compound, symmetry, case, method, remark, result
alpha-gallium sesquioxide, -, chlorine interstitial (Cl_i), DFT (r2SCAN), -, "distance from the Cl atom to its nearest neighbour, O (charge +5) 1.52 Å; distance from the Cl atom to its nearest neighbour, O (charge +3) 1.79 Å; distance from the Cl atom to its nearest neighbour, Ga (charge +1) 2.19 Å"
rutile germanium(IV) oxide, -, chlorine interstitial (Cl_i), DD-RSH-CAM, -, "distance from the Cl atom to its nearest neighbour, O (charge +3) 1.60 Å; distance from the Cl atom to its nearest neighbour, O (charge +2) 1.74 Å; distance from the Cl atom to its nearest neighbour, O (charge +1) 1.69 Å; distance from the Cl atom to its nearest neighbour, Ge (charge -1) 2.14 Å"
Zn2SnO4, P4122, interstitial Cl, hybrid DFT (HSE06), -, "distance from the Cl atom to its nearest neighbour, O (charge +1) 1.67 Å; distance from the Cl atom to its nearest neighbour, Zn (charge -1) 2.24 Å"
fluorite ceric oxide, -, chlorine interstitial (Cl_i), DD-RSH-CAM, -, "distance from the Cl atom to its nearest neighbour, O (charge +5) 1.63 Å; distance from the Cl atom to its nearest neighbour, O (charge +3) 1.56 Å; distance from the Cl atom to its nearest neighbour, O (charge +1) 1.65 Å; distance from the Cl atom to its nearest neighbour, O (charge -1) 2.56 Å"
rutile tin(IV) oxide, -, chlorine interstitial (Cl_i), DFT (r2SCAN), -, "distance from the Cl atom to its nearest neighbour, O (charge +3) 1.68 Å; distance from the Cl atom to its nearest neighbour, O (charge 0) 2.18 Å; distance from the Cl atom to its nearest neighbour, O (charge -1) 2.47 Å"
rhombohedral barium metatitanate, -, chlorine interstitial (Cl_i), DFT (r2SCAN), this charge state isn't settled, "distance from the Cl atom to its nearest neighbour, O (charge +4) 1.82 Å"
magnesium aluminium oxide spinel, -, chlorine interstitial (Cl_i), DFT (r2SCAN), -, "distance from the Cl atom to its nearest neighbour, O (charge +2) 1.62 Å; distance from the Cl atom to its nearest neighbour, O (charge +1) 1.63 Å"